First-principles data

[optB88-vdW] Mg2PtGaO6 [R3], neutral v_O (site 1 of 2), 40-atom cell, μ_i = μ_i(pure element) (remark: doubtful: it includes the strain energy of another functional's geometry): formation energy = 2.7 eV
[HSE06 hybrid DFT] Hf5Ti2C7 [C2/m], neutral v_C (site 4 of 4), 42-atom cell, μ_i = μ_i(pure element) (remark: doubtful: it includes the strain energy of another functional's geometry): formation energy = 0.6 eV